Computed values

Compound & Space group & Method & Result \\
\hline
V4MoRh5 & P4/mmm & r²SCAN & magnetic moment 0.00 Bohr magnetons per atom \\
Sc6CrSb2 & P-62m & r²SCAN & average Bader charge of Sc 1.24 e; average Bader charge of Cr -3.11 e; average Bader charge of Sb -2.16 e \\
BaCe2O4 & Pnma & r2SCAN+U & Ba 5p PDOS per atom integrated over occupied states 5.8; DOS-weighted average of E − E_VBM over occupied Ba 5p states -13.86 eV; Ce 5d PDOS per atom integrated over occupied states 1.2; DOS-weighted average of E − E_VBM over occupied Ce 5d states -4.67 eV; Ce 4f PDOS per atom integrated over occupied states 1.2; DOS-weighted average of E − E_VBM over occupied Ce 4f states -0.59 eV \\
YRhInAl4 & P4/mmm & r²SCAN & mean atomic volume 18.8 Å3/atom \\